Task: estimate the DFT (r2SCAN) result for K2CaZrS4 [P2/m].
Answer: hole effective mass (harmonic mean over directions) 0.617 mₑ